Computed values

formula	symmetry	theory	remark	result
ordered Cs₂CdSn₀.₅Si₀.₅	No. 38	DFT (LDA)	-	ΘD (elastic) 109.1 K
TaNbGe₃As	No. 8	AM05	doubtful: it includes the strain energy of another functional's geometry	ΔHf -0.2 eV/atom